Simulation summary

* Mo4N3 (Imm2), dilute Sc solute: r2SCAN solution energy of Sc -2.14 eV, Sc solution enthalpy at saturation 1.15 eV, Sc solute misfit volume ΔV 2.5 Å^3
* LuY7Cr8Te8O48 (P-1): r2SCAN+U largest site-resolved magnetic moment 2.42 μ_B, Js 0.00 T, min(E_non-FM) − EFM -5 meV per magnetic atom
* Rb2AgNbSe4 (Fddd): an optimally tuned hybrid (PBE-based, with a spin-orbit correction) offset of the lowest direct gap above the band gap, calculated with the optimally tuned hybrid 0.04 eV
* Ti5Si2Sb (I4/mcm), (1 1 4) face: r2SCAN surface formation energy 1.91 J/m²
* CaCe2PN5 (I4/mcm): HSE06 calculated smallest valence-to-conduction band separation at the same k-point 1.63 eV, calculated band gap with SOC 1.42 eV
* Ho2Ni2Bi (Cmmm), (0 1 0) face: the study of adsorption in HSE06 (starting from r2SCAN's structures) OH adsorption energy (HSE06) -1.69 eV, DFT-HSE06 adsorption energy of atomic chlorine -2.15 eV, HSE06 adsorption energy difference E_ads(Cl) − E_ads(OH) -0.461 eV
* Ta4N5 (I4/m), (1 0 0) face: r2SCAN+rVV10 surface formation energy 2.25 J/m²
* Ba2ZrTiO6 (Fm-3m): r2SCAN bulk modulus B 172 GPa